r²SCAN+rVV10 gives monoclinic C₁₄H₁₀BrNO₂ (Cc) a mean atoms-in-molecules (AIM) charge on C of 0.18 e, a mean atoms-in-molecules (AIM) charge on H of 0.12 e, a mean atoms-in-molecules (AIM) charge on O of -1.17 e, a mean atoms-in-molecules (AIM) charge on N of -1.28 e and a mean atoms-in-molecules (AIM) charge on Br of -0.09 e.
r²SCAN+rVV10 gives monoclinic Rb₂CaThSe₄ (P2/m) a mean atoms-in-molecules (AIM) charge on Rb of 0.79 e, a mean atoms-in-molecules (AIM) charge on Ca of 1.51 e, a mean atoms-in-molecules (AIM) charge on Th of 2.26 e and a mean atoms-in-molecules (AIM) charge on Se of -1.34 e.
r²SCAN+rVV10 predicts that monoclinic K₂Cd₂OSe₂ (C2/m) has a mean atoms-in-molecules (AIM) charge on K of 0.82 e, a mean atoms-in-molecules (AIM) charge on Cd of 0.85 e, a mean atoms-in-molecules (AIM) charge on O of -1.32 e and a mean atoms-in-molecules (AIM) charge on Se of -1.01 e.
DFT-r2SCAN gives Ca2Pd2Al (C2/c) a mean atoms-in-molecules (AIM) charge on Ca of 1.36 e, a mean atoms-in-molecules (AIM) charge on Pd of -1.78 e and a mean atoms-in-molecules (AIM) charge on Al of 0.86 e.
DFT-r2SCAN gives triclinic Mg₄In₅Bi₂ (P1̄) a mean atoms-in-molecules (AIM) charge on Mg of 1.43 e, a mean atoms-in-molecules (AIM) charge on In of -0.70 e and a mean atoms-in-molecules (AIM) charge on Bi of -1.09 e.
DFT-r2SCAN predicts that monoclinic Cu₈AuAl₂ (C2/m) has a mean atoms-in-molecules (AIM) charge on Cu of -0.30 e, a mean atoms-in-molecules (AIM) charge on Au of -0.61 e and a mean atoms-in-molecules (AIM) charge on Al of 1.49 e.
r²SCAN+rVV10 predicts that Cs2KAsCl6 (Fm-3m) has a mean atoms-in-molecules (AIM) charge on Cs of 0.89 e, a mean atoms-in-molecules (AIM) charge on K of 0.83 e, a mean atoms-in-molecules (AIM) charge on As of 1.39 e and a mean atoms-in-molecules (AIM) charge on Cl of -0.67 e.
DFT-r2SCAN predicts that orthorhombic Ti₂Rh (Cmcm) has a mean atoms-in-molecules (AIM) charge on Ti of 0.90 e and a mean atoms-in-molecules (AIM) charge on Rh of -1.79 e.
DFT-r2SCAN predicts that Sr3RhTi2O9 (P4/mmm) has a mean atoms-in-molecules (AIM) charge on Sr of 1.64 e, a mean atoms-in-molecules (AIM) charge on Rh of 1.68 e, a mean atoms-in-molecules (AIM) charge on Ti of 2.33 e and a mean atoms-in-molecules (AIM) charge on O of -1.25 e.
DFT-r2SCAN gives monoclinic SrCu₃P₂ (C2/m) a mean atoms-in-molecules (AIM) charge on Sr of 1.39 e, a mean atoms-in-molecules (AIM) charge on Cu of 0.17 e and a mean atoms-in-molecules (AIM) charge on P of -0.95 e.
DFT-r2SCAN gives Ti2Au8Al (Immm) a mean atoms-in-molecules (AIM) charge on Ti of 1.61 e, a mean atoms-in-molecules (AIM) charge on Au of -0.65 e and a mean atoms-in-molecules (AIM) charge on Al of 1.99 e.
DFT-r2SCAN predicts that trigonal lutetium oxyselenide (P3̄m1) has a mean atoms-in-molecules (AIM) charge on Lu of 2.11 e, a mean atoms-in-molecules (AIM) charge on O of -1.43 e and a mean atoms-in-molecules (AIM) charge on Se of -1.35 e.